DFT results

Interstitial N next to interstitial N in wurtzite GaN (P63mc) (charge +1, spin 1/2, about C1 symmetry, nucleus: Ga with 4 N at 1.85 to 2.01 Å and 2 Ga at 2.72 to 2.73 Å, 1.85 Å from the atom with the most spin) was studied in PBEsol on HSE06 geometries (remark: the sign means little, as η is near 1), where its e²qQ/h for ⁶⁹Ga equals 51.9 MHz.